Simulation summary

When the (110) surface of Ba3BiRuIrO9 [Cc] (ending in half a plane of Ba2Bi2 over O and 2 O, from the bulk band edges) is calculated with r²SCAN, the conduction band minimum below the vacuum level is 2.67 eV. When a (001) slab of orthorhombic strontium thioaluminate [Fddd] (half a plane of Sr termination above S, from the bulk band edges) is calculated with HSE06, the conduction band minimum below the vacuum level is 0.34 eV. When a (10$\bar{1}$1) slab of rhombohedral barium arsenate [R$\bar{3}$m] (half a plane of Ba termination above Ba and O, from the bulk band edges) is calculated with r²SCAN, the conduction band minimum below the vacuum level is -0.35 eV. When a (11$\bar{2}$0) slab of hexagonal SnAgLa$_{3}$S$_{7}$ [P6$_{3}$] (La termination above S, from the bulk band edges) is calculated with r²SCAN, the conduction band minimum below the vacuum level is 2.12 eV. We ran r²SCAN on the (110) surface of ZnTa2N4 [Fd-3m] (ending in half a plane of Ta over N, from the bulk band edges) and found that its conduction band minimum below the vacuum level is 3.54 eV. When a (11$\bar{2}$0) slab of hexagonal gallium nitride (GaN termination above GaN, from the bulk band edges) is calculated with HSE06, the conduction band minimum below the vacuum level is 3.26 eV. As measured, GaN (P63mc) has an electron affinity of 4.1 eV. We ran r²SCAN on the (001) surface of GdScO3 [Pnma] (ending in 2 O over O, from the bulk band edges) and found that its conduction band minimum below the vacuum level is 1.39 eV. We ran r²SCAN on a (111) slab of cubic Hf$_{3}$GeO$_{8}$ [P$\bar{4}$3m] (O termination above 3 O, from the bulk band edges) and found that its conduction band minimum below the vacuum level is 2.47 eV. When a (001) slab of monoclinic RuSbS [P2$_{1}$/c] (Sb termination above S, from the bulk band edges) is calculated with HSE06, the conduction band minimum below the vacuum level is 3.57 eV. We ran HSE06 on a (001) slab of monoclinic W$_{3}$Ba$_{2}$O$_{10}$ [C2/m] (half a plane of O termination above WO$_{2}$, from the bulk band edges) and found that its conduction band minimum below the vacuum level is 3.71 eV. When a (100) slab of cubic Zn$_{4}$P$_{6}$N$_{12}$Se [I$\bar{4}$3m] (2 N termination above P$_{4}$Se, from the bulk band edges) is calculated with HSE06, the conduction band minimum below the vacuum level is 2.49 eV. When a (111) slab of rock-salt lead polonide (half a plane of Pb termination above Po, from the bulk band edges) is calculated with r2SCAN+rVV10, the conduction band minimum below the vacuum level is 3.70 eV. We ran HSE06 on a (10$\bar{1}$1) slab of rhombohedral PtZnSr$_{3}$O$_{6}$ [R$\bar{3}$c] (O termination above SrZn, from the bulk band edges) and found that its conduction band minimum below the vacuum level is 0.52 eV. We ran HSE06 on a (010) slab of monoclinic VSrO$_{3}$ [P2$_{1}$/m] (VSrO3 termination above VSrO3, from the bulk band edges) and found that its conduction band minimum below the vacuum level is 2.07 eV. We ran HSE06 on a (110) slab of orthorhombic magnesium chromate [Cmcm] (O termination above Cr and 2 O, from the bulk band edges) and found that its conduction band minimum below the vacuum level is 6.92 eV. When a ($\bar{1}$11) slab of triclinic PtB$_{2}$S$_{4}$O$_{16}$ [P$\bar{1}$] (O termination above BO, from the bulk band edges) is calculated with r2SCAN+rVV10, the conduction band minimum below the vacuum level is 4.51 eV. We ran HSE06 on a (10$\bar{1}$1) slab of rhombohedral silver indium sulfide [R$\bar{3}$m] (half a plane of Ag termination above S, from the bulk band edges) and found that its conduction band minimum below the vacuum level is 5.17 eV. When a (001) slab of monoclinic AlGaCu$_{2}$Se$_{2}$S$_{2}$ [C2] (CuAlS$_{2}$ termination above CuGaSe$_{2}$, from the bulk band edges) is calculated with r²SCAN, the conduction band minimum below the vacuum level is 4.05 eV. When a (100) slab of triclinic C$_{14}$H$_{20}$CuN$_{4}$O$_{12}$Zn [P$\bar{1}$] (O termination above H and HO, from the bulk band edges) is calculated with r2SCAN+rVV10, the conduction band minimum below the vacuum level is 3.99 eV. We ran HSE06 on a (100) slab of tetragonal lanthanum oxyfluoride (LaOF termination above LaOF, from the bulk band edges) and found that its conduction band minimum below the vacuum level is -0.69 eV. When the (001) surface of Tl6SCl4 [P4/mnc] (ending in half a plane of Cl over Tl, from the bulk band edges) is calculated with HSE06, the conduction band minimum below the vacuum level is 3.38 eV. We ran r²SCAN on a (130) slab of orthorhombic WLiSbO$_{6}$ [Pbcn] (half a plane of O termination above half a plane of O and O, from the bulk band edges) and found that its conduction band minimum below the vacuum level is 5.43 eV. We ran HSE06 on a (110) slab of tetragonal Y$_{2}$VO$_{8}$P [I$\bar{4}$m2] (2 O termination above YP, from the bulk band edges) and found that its conduction band minimum below the vacuum level is 4.04 eV. When a (11$\bar{1}$) slab of monoclinic YLuO$_{3}$ [C2] (O termination above YO, O and 2 Y, from the bulk band edges) is calculated with HSE06, the conduction band minimum below the vacuum level is 0.32 eV.